Computed values

DD-RSH-CAM gives an Y interstitial in Y<sub>6</sub>WO<sub>12</sub> (R-3, rhombohedral) (remark: further charges may be stable) an E<sub>c</sub> − ε(+2/+1) of 1.68 eV. DFT (r2SCAN) predicts that ZrMnCo₂Ir₂Al₂ (P-4m2) has an absolute value of eQV_zz/h at the manganese nucleus of 1.94 MHz, a Mn NQR frequency ν<sub>NQR</sub> (highest line) of 0.583 MHz and an asymmetry parameter of the electric field gradient at Co of 0.15. DFT (r2SCAN) gives HfRhIrGa (I-4m2, tetragonal) a principal EFG component V<sub>zz</sub> at the Hf site of -4.08 ×10²¹ V/m², an absolute value of eQV_zz/h at the hafnium nucleus of 333 MHz and a Hf NQR frequency ν<sub>NQR</sub> (highest line) of 71.3 MHz. r2SCAN+rVV10 gives the Mössbauer hyperfine parameters of 197Au in Rb<sub>2</sub>KAu<sub>3</sub>As<sub>2</sub> (R-3m, rhombohedral) a nuclear quadrupole splitting of Au of -5.06 mm/s, a principal EFG component V<sub>zz</sub> at the Au site of -47.4 ×10²¹ V/m² and an asymmetry parameter of the electric field gradient at Au of 0.18. r2SCAN with HSE06 band edges predicts that an As antisite on the vanadium site in Ag<sub>2</sub>VO<sub>2</sub>(AsO<sub>4</sub>) (P-1, triclinic) (growth conditions most conducive to defect formation) (remark: further charges may be stable) has a defect formation energy at the valence band maximum (q = +1) of 0.18 eV and a defect formation energy at the valence band maximum (q = 0) of 0.86 eV. r2SCAN with spin–orbit coupling gives MnPt<sub>2</sub>Cu (I4/mmm, tetragonal) a magnetocrystalline anisotropy constant of 4.71 MJ/m³ and a magnetic anisotropy energy (MAE) of 1.7 meV per magnetic atom. DFT (r2SCAN) gives DyIr2B2 (Fddd) a principal EFG component V<sub>zz</sub> at the Ir site of 25.0 ×10²¹ V/m², an asymmetry parameter of the electric field gradient at Ir of 0.04, an absolute value of eQV_zz/h at the iridium nucleus of 492 MHz and an Ir NQR frequency ν<sub>NQR</sub> (highest line) of 246 MHz. r2SCAN with HSE06 band edges gives a substitutional Cl impurity at the O site in BaIn<sub>2</sub>O<sub>4</sub> (P2<sub>1</sub>/m, monoclinic) (Wyckoff site 2e at 0.04, 0.25, 0.69, growth conditions giving the lowest defect formation energy) (remark: further charges may be stable) a defect formation energy at the valence band maximum (q = +1) of -1.02 eV and a defect formation energy at the valence band maximum (q = 0) of 2.66 eV.